Computed values

Formula, System, Functional, Remark, Normal kinetic energy of HCl at 230.8 fs [eV], Normal kinetic energy of HCl at 278.8 fs [eV], Normal kinetic energy of HCl at 334.3 fs [eV]
"free-OH-terminated a-SiO2, reconstructed, then dosed with HCl at 2.8 nm⁻²", "recoil ejection of HCl from the surface, single trajectory, 0.7143 eV kick to the whole HCl along the outward normal, not covalently bound, Cl 1.35 Å below the topmost atom, 1.45 nm² surface cell at 0 K", r2SCAN molecular dynamics, a learned potential made the glass, 0.23, 0.18, 0.13